* TaIr5Al4 (P4/mmm, tetragonal): r2SCAN L* value 74, a* 3, CIE 1976 b* coordinate 6, chroma (C*ab) 7
* Y2Th (R-3m, rhombohedral): r2SCAN L* value 85, a* -2, CIE 1976 b* coordinate -3, chroma (C*ab) 4
* SrPtAs2 (Cmcm): r2SCAN L* value 74, a* 1, CIE 1976 b* coordinate 10, chroma (C*ab) 10
* Cu2InAl3 (P-4m2, tetragonal): r2SCAN L* value 74, a* -4, CIE 1976 b* coordinate -21, chroma (C*ab) 22
* IrTeSe2 (P1): r2SCAN L* value 73, a* -1, CIE 1976 b* coordinate 1, chroma (C*ab) 1
* Ti6IrN (P-1, triclinic): r2SCAN L* value 79, a* -1, CIE 1976 b* coordinate 2, chroma (C*ab) 2
* CrNi (P4/mmm): r2SCAN L* value 83, a* -3, CIE 1976 b* coordinate -2, chroma (C*ab) 4
* Mg3Al2 (P4_132, cubic): r2SCAN L* value 94, a* 0.00, CIE 1976 b* coordinate 0.00, chroma (C*ab) 1
* TaRh2Zn (I4/mmm, tetragonal): r2SCAN L* value 72, a* 3, CIE 1976 b* coordinate -5, chroma (C*ab) 6
* vasilite (Pd16S7): r2SCAN L* value 73, a* -2, CIE 1976 b* coordinate 7, chroma (C*ab) 8
* Cu3ZnSi (R-3m): r2SCAN L* value 86, a* 3, CIE 1976 b* coordinate 5, chroma (C*ab) 6
* Hf4In2BN (P-3m1, trigonal): r2SCAN L* value 77, a* -2, CIE 1976 b* coordinate 4, chroma (C*ab) 4